{"formula": "GaS", "case": "sheet, on the lattice of GaSe", "xc": "DFT (PBE)", "mean distance to the nearest neighbour [Å]": 2.417, "height between the outermost atoms [Å]": 4.475, "mean distance from the S site to its 3 nearest neighbours [Å]": 2.417}
{"formula": "HgGeSe₂", "sg": "Pmn2₁, orthorhombic", "case": "(001) biaxial strain, ε = +2.4%", "xc": "DFT (PBEsol)", "hole mass (harmonic mean over directions) [m_e]": 0.910, "mean in-plane stress, positive in tension [GPa]": 1.322}
{"formula": "CsPbBr2I", "sg": "P4/mmm", "case": "-0.8% uniaxial strain along [110]", "xc": "DFT (PBEsol)", "remark": "without LO-TO splitting", "highest zone-center phonon frequency [cm⁻¹]": 91}
{"formula": "CdGeS₂", "sg": "I4/mcm, tetragonal", "case": "at the lattice parameters of CdSnS₂", "xc": "DFT (PBEsol)", "density of states within about 0.4 eV of the Fermi level [states/eV per atom]": 0.321}
{"formula": "SrCaNb₂O₆", "sg": "P4/mmm, tetragonal", "xc": "DFT (PBE)", "volume [Å³ per atom]": 13}
{"formula": "BaCaVO₄", "sg": "I4mm, tetragonal", "case": "(100) biaxial strain, ε = -3%", "xc": "DFT (PBEsol)", "net magnetic moment [μB per atom]": 0.1}
{"formula": "ordered InP₀.₅As₀.₅", "sg": "P3m1, trigonal", "xc": "PBE+D3(BJ)", "volume [Å³ per atom]": 27}
{"formula": "ordered CdS₀.₅Se₀.₅", "sg": "P3m1, trigonal", "case": "uniaxial strain ∥ [0001]: +1.5%", "xc": "Stillinger-Weber (force field)", "lowest optical phonon at the zone centre (negative if imaginary) [cm⁻¹]": 84.00}
{"formula": "Ru2CoPdSi8", "sg": "R3m", "case": "at 3 GPa", "xc": "DFT (PBEsol)", "lattice constant a [Å]": 3.762, "lattice constant c [Å]": 41.55, "density [g/cm³]": 5.792, "mean distance to the nearest neighbour [Å]": 2.361, "shortest distance from Si to its first shell of neighbours [Å]": 2.221, "longest distance from Si to its first shell of neighbours [Å]": 2.706}
{"formula": "In2GaSe3", "case": "sheet, +1% uniaxial strain along a shortest lattice vector, other dimensions held", "xc": "DFT (PBEsol)", "mean electron effective mass [electron masses]": 0.17}
{"formula": "Ba₃SrMo₄O₁₆", "sg": "P1, triclinic", "case": "(010) biaxial strain, ε = +1.5%", "xc": "DFT (r2SCAN)", "volume [Å³ per atom]": 16}
{"formula": "cubic perovskite rubidium nickel fluoride", "xc": "RPBE", "transverse speed of sound in a polycrystal [km/s]": 2.945, "elastic Debye temperature [K]": 397.6, "experiment": "RbNiF3 (P63/mmc): Debye temperature = 325 K (single crystal, calorimetric, low temperature, lattice part after subtracting calculated spin-wave specific heat, ac calorimetry)"}